LuSbBr6 [C2] / MACE-MPA-0+D3(BJ) (machine-learned potential) / enthalpy of formation: -1.6 eV atom⁻¹
Cd2Zn3O5 [R-3m] / vdW-DF2 (remark: doubtful: it includes the strain energy of another functional's geometry) / enthalpy of formation: -1.3 eV atom⁻¹
CoNiTe2O2 [P4mm] / GGA-PBEsol / enthalpy of formation: -0.4 eV atom⁻¹
NaAgGa2O4 [R-3m], 1 + 1 superlattice / r²SCAN / enthalpy of formation: -1.6 eV atom⁻¹
HfTiN2 [P-3m1] / HSE (remark: doubtful: it includes the strain energy of another functional's geometry) / enthalpy of formation: -1.7 eV atom⁻¹
GaAlAsSb [Pmm2] / DFT-LDA / enthalpy of formation: -0.2 eV atom⁻¹
Pd2AgGa [I4/mmm] / r²SCAN-L / enthalpy of formation: -0.4 eV atom⁻¹
Li2AgSO4F [P-42m] / SevenNet-l3i5 (machine-learned potential) / enthalpy of formation: -1.6 eV atom⁻¹
KHCl2 [C2/c] / GGA-PBEsol / enthalpy of formation: -1.3 eV atom⁻¹
Li2Mg2SbP [P4mm] / DFT-LDA / enthalpy of formation: -0.6 eV atom⁻¹
AuZn5 [P-62m] / r²SCAN / enthalpy of formation: -0.1 eV atom⁻¹
CaPtN [P42/mmc] / GGA-PBEsol / enthalpy of formation: -0.8 eV atom⁻¹
Ga4Al2NSb5 [P3m1] / r²SCAN / enthalpy of formation: 0.0 eV atom⁻¹
indium gallium zinc oxide [Imma] / DFT-LDA / enthalpy of formation: -1.9 eV atom⁻¹
Na2LuScSeS3 [Pm] / r²SCAN+SOC / enthalpy of formation: -2.0 eV atom⁻¹
HfMo2CN2 [I4mm] / GGA-PBEsol / enthalpy of formation: -0.7 eV atom⁻¹
NiGa2Se4 [P-42m] / PET-OMat-S (machine-learned potential) / enthalpy of formation: -0.4 eV atom⁻¹
YZr5Al4 [P4/mmm] / r²SCAN+D3(BJ)-ATM / enthalpy of formation: -0.3 eV atom⁻¹
Cs3Au3P2 [R-3m] / GGA-PBEsol / enthalpy of formation: -0.5 eV atom⁻¹
HfSn2Se6 [R-3] / PET-MAD-S 1.6 (machine-learned potential) (remark: doubtful: it includes the strain energy of another functional's geometry) / enthalpy of formation: -0.7 eV atom⁻¹
AuNi2Sn [P4/mmm] / HSE / enthalpy of formation: -0.1 eV atom⁻¹
Y2PdAg [Fm-3m] / DFT-LDA / enthalpy of formation: -0.6 eV atom⁻¹
CaMgSe2 [R-3m] / GGA-PBEsol / enthalpy of formation: -1.6 eV atom⁻¹
Sr4AgAu3Bi4 [Cm] / GGA-PBEsol / enthalpy of formation: -0.7 eV atom⁻¹